Calculated properties

Task: estimate the revTPSS result for ScAuSn (#187).
Answer: calculated energy band gap 0.00 eV

Q: What does TASK give for BeMg3S2Se2 (#160) ((10-10) plane strained biaxially by -0.75%)?
A: The reciprocal of the direction-averaged inverse hole effective mass is 0.744 m0.

Q: What does PET-OMAD-S (machine-learned potential) give for BaNbAs2 (#166)?
A: The bulk modulus B_0 is 79 GPa.

Task: estimate the DFT (r2SCAN) result for dinickel boride (#140) (+4.5% shear, axes [001] and [100]).
Answer: electronic DOS in a window of about ±0.2 eV centered on the Fermi energy 0.583 states/eV per atom, ΔE vs. the undeformed cell 5.309 meV per atom and σ_shear 4.476 GPa

Q: What does PET-MAD-S 1.6 (machine-learned potential) give for Ta4AuC2Sb (#187)?
A: The bulk modulus B_0 is 191 GPa.

Q: What does DFT (r2SCAN) give for CaMgPd2Si2 (P-3m1) (+1% uniaxial strain along [11-20])?
A: The strain averaged over the two transverse directions is -0.311 %.

Q: What does rSCAN give for ordered Hf0.5Ti1.5Sn (#164) (P-3m1 ordering, 43% unlike pairs)?
A: The electronic DOS in a window of about ±0.4 eV centered on the Fermi energy is 0.770 states/eV per atom.

Q: What does WC give for Ti2ZnGa (#123) (under biaxial strain of +3.6% in the (001) plane, other dimensions fixed)?
A: The electronic DOS in a window of about ±0.2 eV centered on the Fermi energy is 0.967 states/eV per atom.

Q: What does HISS give for Ta2W3Ti2 (#166)?
A: The calculated energy band gap is 0.00 eV.

Q: What does DFT-LDA give for CCl3F3Ge (#12)?
A: The calculated E_g^dir is 4.620 eV.

Q: What does MGGAC give for AuInS2 (#84) ((001) plane strained biaxially by +0.5%)?
A: The conduction-band effective mass is 1.53 m0.

Q: What does DFT (r2SCAN) give for ZrMo2CrN4 (#156)?
A: The magnetic moment is 0.34 Bohr magnetons per atom.

Q: What does DFT (r2SCAN) give for double perovskite Sr2TiMoO6 (#225)?
A: The density is 5.637 g/cm3, the mean distance to the closest neighbouring atom is 2.132 Å, the lattice parameter along the a axis is 7.879 Å and the avg. NN distance at the Mo site (6 neighbors) is 1.972 Å.

Task: estimate the DFT (PBEsol) result for Ag3Ga2 (C2/m) (remark: without LO-TO splitting).
Answer: highest Γ-point phonon frequency 241 cm^-1

Q: What does DFT (r2SCAN) give for SrAu2GaAl (#119)?
A: The mean atomic volume is 21.6 Å³/atom.

Task: estimate the DFT (PBEsol) result for PtCo3Ga4 (#146) (FM).
Answer: formation enthalpy -0.34 eV/atom

Q: What does GW (G0W0 from r2SCAN) give for magnesium boron nitride (#123) ((100) plane strained biaxially by +1.5%)?
A: The calculated E_g^dir is 1.943 eV.

Task: estimate the hybrid DFT (HSE06) result for MgLi2GeS4 (#121).
Answer: calculated energy band gap 3.87 eV

Q: What does PBEsol+U give for Ca3NiMnO6 (#167) (remark: not the ground state)?
A: The magnetic moment is 0.45 Bohr magnetons per atom.

Task: estimate the DFT (r2SCAN) result for UCr4C4 (#87).
Answer: elastic stiffness coefficient c33 359.2 GPa, elastic stiffness coefficient c44 138.4 GPa, Poisson's ratio ν_H in the Hill approximation 0.281, longitudinal acoustic velocity (polycrystalline average) 6.774 km s⁻¹, transverse sound velocity v_t of the polycrystalline aggregate 3.737 km s⁻¹ and θ_D from elastic constants 567.0 K

Task: estimate the DFT-LDA result for Ta2Al2O2BrCl7 (#1) (remark: doubtful: it includes the strain energy of another functional's geometry).
Answer: formation enthalpy -1.92 eV/atom

Task: estimate the DFT (r2SCAN) result for CaPt2GaPb (#129) ((001) plane strained biaxially by -2.4%).
Answer: ε_⊥ (normal to the (001) plane) 3.180 %

Task: estimate the HSE06+D3(BJ) result for C20H8S2 (#14).
Answer: calculated E_g^dir 2.565 eV

Q: What does DFT (PBEsol) give for Ir2CoNiSi2 (#156)?
A: The mean atomic volume is 12.0 Å³/atom.

Task: estimate the hybrid DFT (HSE06) result for IrAg7 (#225).
Answer: electronic DOS in a window of about ±0.2 eV centered on the Fermi energy 0.315 states/eV per atom

Task: estimate the hybrid DFT (HSE06) result for scheelite LuNbO4 (I41/a) (+1.6% biaxial strain in the (001) plane).
Answer: calculated energy band gap 5.42 eV

Task: estimate the PET-OMat-S (machine-learned potential) result for Sc3PbB (Pm-3m).
Answer: formation enthalpy -0.52 eV/atom

Task: estimate the hybrid DFT (HSE06) result for LaBi2 (#65).
Answer: electronic DOS in a window of about ±0.2 eV centered on the Fermi energy 0.384 states/eV per atom

Q: What does DFT (PBEsol) give for Pb2CrReO6 (Fm-3m) (remark: doubtful)?
A: The electronic DOS in a window of about ±0.2 eV centered on the Fermi energy is 0.234 states/eV per atom, the spin polarization ratio near the Fermi energy is -98.37 % and the highest spin moment of any atom is 2.219 μ_B.

Q: What does rVV10 give for C8H26Al2N4 (#2) ((001) plane strained biaxially by +2%) (remark: doubtful)?
A: The reciprocal of the direction-averaged inverse hole effective mass is 3.253 m0.

Q: What does DFT (PBEsol) give for Y3PbC (#221)?
A: The calculated energy band gap is 0.00 eV.

Q: What does hybrid DFT (HSE06) give for Zr2Ir3CuSi4 (#115) ((001) plane strained biaxially by +1%)?
A: The mean atomic volume is 15.5 Å³/atom.